Computed values

An O atom (bonded to 1 In and 2 Ga; 2.86 Å from the defect) at an O vacancy holding one H (charge -1; as H on metal; the missing O was bonded to 1 In and 2 Ga; nearest metals Ga at 1.5 Å, Zn at 1.6 Å, Zn at 2.3 Å, Ga at 2.5 Å and Ga at 3.0 Å) in amorphous InGaZnO4 was studied in r2SCAN (remark: not checked against measurements; a learned potential made the glass; metals trap two of the electrons, and in HSE06 such forms are almost never as stable as charge +1; without the cell's charged background, about 0.2 eV higher per unit of positive charge; with the core hole its sign may differ), where its initial-state oxygen 1s core-electron binding energy minus its mean value in the film without defects equals 0.40 eV and its initial-state chemical shift of the O 1s XPS binding energy from the same atom's defect-free value equals -0.03 eV.